Crystal	Symmetry	Case	Method	Remark	Result
Al2Te2Se	Cc	-	r²SCAN+rVV10	-	volume 31.3 Å³ per atom
molybdenum nitride Mo16N21	P-62m	-	r²SCAN	-	formation energy -0.52 eV per atom
Ti3Co4Cu intermetallic	R-3m	-	r²SCAN	-	spin polarisation of the current, negative for the minority spin 0.00 %; lowest plasma frequency of any direction 3.04 eV; highest plasma frequency of any direction 3.17 eV; resistivity times mean free path 18.1 10⁻¹⁶ Ω m²; resistivity times mean free path, along the best axis 17.9 10⁻¹⁶ Ω m²; resistivity times mean free path, along the worst axis 18.5 10⁻¹⁶ Ω m²
ordered Cs0.75K0.25Na2BO3	Pmm2	-	r²SCAN	-	density 3.60 g/cm³; energy above competing phases 4 meV/atom; cohesive energy 4.64 eV/atom
TaNbWOs intermetallic	F-43m	(2 1 1) surface plane	r²SCAN	-	surface energy 3.34 J/m²
ScB3C3	Pmm2	-	r²SCAN	-	net magnetic moment 0.00 μB per atom
strontium lead sulfide SrPb2S3	Immm	-	r²SCAN+rVV10	-	net magnetic moment 0.00 μB per atom
Cs2Ba3Mo3Re2O20	I41/a	-	HSE	-	calculated least direct gap 4.73 eV
Ni9Cu3Ge4Si2 (10-11) surface	P-62m	spin polarization neglected	r²SCAN	-	surface energy 1.48 J/m²
pyrite-type SiN2	-	-	r²SCAN+rVV10	-	shear modulus 372 GPa; Young's modulus 827 GPa
strontium promethium cadmium fluoride SrPmCdF7	P-1	(10-10) surface plane	r²SCAN+rVV10	-	surface energy 0.86 J/m²
CdSiN2	Pna21	-	HSE	-	calculated band gap 2.81 eV
BaSi6ON8	Imm2	-	r²SCAN	-	volume 11.9 Å³ per atom
chromium rhodium oxide CrRhO3	R-3	-	HSE	-	formation energy -1.60 eV per atom
magnesium palladium silicide Mg3Pd20Si6	Fm-3m	(1 1 1) surface plane	r²SCAN	on (111), with the saddle 0.02 eV below the gas	barrier to splitting gaseous H2 in r2SCAN 0 eV
β-HfB2O5 (1 0 -2) surface	-	-	GGA-PBEsol	-	surface energy 1.24 J/m²
TmLuO2(O2)	P21/m	-	r²SCAN	-	volume 12.2 Å³ per atom
nickel tin fluoride NiSnF6	R-3	-	r²SCAN	-	formation energy -2.55 eV per atom
Hf4AsN4Te	P-6m2	-	r²SCAN	-	formation energy -1.60 eV per atom
zirconium niobium nitride Zr7Nb2N9	Fm-3m	spin polarization neglected	r²SCAN	-	volume 11.8 Å³ per atom
YAl3C3	R3m	-	r²SCAN	-	density 3.89 g/cm³; energy above competing phases 14 meV/atom; cohesive energy 5.81 eV/atom
barium chromium oxide BaCr10O15	Cmce	-	r²SCAN+U	-	bulk modulus 174 GPa
K2CaF4	I4/mmm	-	r²SCAN	-	formation energy -3.46 eV per atom
SrHfZrOs3PtAl2	Pmmn	-	GGA-PBEsol	-	volume 18.4 Å³ per atom